initially unpassivated 4H-SiC(11-20) with 22.4 nm⁻² adsorbed H, 1.07 nm² supercell; r2SCAN+rVV10 (remark: a rebuilt layer, which a real surface needn't reach); mean QTAIM (Bader) atomic charge in the starting surface, surface C subsequently bonded to 1 added H -2.80 e; final-state mean Bader charge of surface carbon bonded to 1 added H -2.20 e; initial mean bond distance to back-bonded Si neighbors, intact bonds, for surface C that takes up 1 added H 1.820 Å; ⟨d(C–Si)⟩ of the intact back bonds after modification for surface C bonded to 1 of the added H atoms 1.868 Å
Ge(111) with a full top-site H termination (one H per top Ge atom) after adsorbing 1.6 HCl per nm², 1.25 nm² supercell; r2SCAN+rVV10 (remark: a rebuilt layer, which a real surface needn't reach); mean QTAIM (Bader) atomic charge in the starting surface, surface Ge subsequently bonded to 1 added Cl 0.00 e; final-state mean Bader charge of surface germanium bonded to 1 added Cl 0.43 e; average initial length of the Ge–Ge back bonds left unbroken by the modification, for surface Ge atoms that bond to 1 added Cl 2.438 Å; post-modification average Ge–Ge back-bond distance (unbroken bonds) at surface Ge sites with 1 added Cl 2.477 Å
initially bare ZrN(100), after adsorbing 14.3 Br per nm², 0.84 nm² cell; r2SCAN+rVV10 (remark: a rebuilt layer, which a real surface needn't reach; its electronic state is in doubt); initial mean Bader charge on lifted surface Zr with 4 bonds to added Br 1.99 e; average Bader charge after modification on lifted surface Zr bonded to 4 added Br 2.32 e; ⟨d(Zr–N)⟩ before modification (unbroken back bonds, lifted surface Zr bound to 4 added Br) 2.293 Å; final mean length of the Zr–N back bonds that survive modification, for surface Zr lifted and bonded to 4 added Br 2.053 Å
CoSi2(111) with Si–Co–Si trilayer termination and 8.2 N atoms nm⁻² adsorbed on the initially clean surface, 1.10 nm² supercell; r2SCAN+rVV10 (remark: a rebuilt layer, which a real surface needn't reach); mean QTAIM (Bader) atomic charge in the starting surface, surface Si subsequently bonded to 2 added N 0.50 e; final-state mean Bader charge of surface silicon bonded to 2 added N 1.72 e; initial mean bond distance to back-bonded Co neighbors, intact bonds, for surface Si that takes up 2 added N 2.283 Å; ⟨d(Si–Co)⟩ of the intact back bonds after modification for surface Si bonded to 2 of the added N atoms 2.322 Å
a rearranged form of bare β-Si3N4(0001), after replacing 4.0 N per nm² by 3 Br each, 1.50 nm² cell; r2SCAN+rVV10 (remark: a rebuilt layer, which a real surface needn't reach); initial mean Bader charge on lifted surface Si with 3 bonds to added Br 3.09 e; average Bader charge after modification on lifted surface Si bonded to 3 added Br 2.86 e
HCl-modified GaN(0001) (5.7 HCl adsorbed per nm², top Ga initially 75% NH2-capped and 25% NH3-capped), 1.05 nm² supercell; r2SCAN+rVV10 (remark: a rebuilt layer, which a real surface needn't reach; the polar slab has an unscreened field); mean QTAIM (Bader) atomic charge in the starting surface, surface N subsequently bonded to 1 added H -1.66 e; final-state mean Bader charge of surface nitrogen bonded to 1 added H -1.50 e; initial mean bond distance to back-bonded Ga neighbors, intact bonds, for surface N that takes up 1 added H 1.940 Å; ⟨d(N–Ga)⟩ of the intact back bonds after modification for surface N bonded to 1 of the added H atoms 1.947 Å
initially bare Cu2O(111), after replacing 0.8 O per nm² by 2 Cl each, 1.24 nm² cell; r2SCAN+rVV10 (remark: a rebuilt layer, which a real surface needn't reach; its electronic state is in doubt); mean QTAIM (Bader) atomic charge in the starting surface, surface Cu subsequently bonded to 1 added Cl 0.32 e; final-state mean Bader charge of surface copper bonded to 1 added Cl 0.58 e; mean length of the intact back bonds to Cu, O before the modification (surface Cu bonded to 1 Cl of the added atoms) 2.348 Å; mean length of the intact back bonds to Cu, O after the modification (surface Cu bonded to 1 Cl of the added atoms) 2.468 Å
tetragonal SrTiO3(001) (TiO2 termination), clean at the outset, carrying 14.9 adsorbed HCl per nm², 1.21 nm² supercell; r2SCAN+rVV10 (remark: a rebuilt layer, which a real surface needn't reach); initial mean Bader charge on lifted surface Ti with 2 bonds to added Cl 2.29 e; average Bader charge after modification on lifted surface Ti bonded to 2 added Cl 2.25 e; ⟨d(Ti–O)⟩ before modification (unbroken back bonds, lifted surface Ti bound to 2 added Cl) 1.929 Å; final mean length of the Ti–O back bonds that survive modification, for surface Ti lifted and bonded to 2 added Cl 1.943 Å